DFT results

Compound & Symmetry & System & Theory & Remark & Result \\
\hline
Mo2SiSe2S4 & P-3m1, no. 164 & temperature: 300 & r2SCAN+rVV10 & - & r2SCAN BTE lattice thermal conductivity along c at 300 K 1.22 W/m·K \\
VNa2O3 & Cmc21, no. 36 & - & r2SCAN+U & the magnetic order is undecided & magnetic moment 0.17 μ_B/atom \\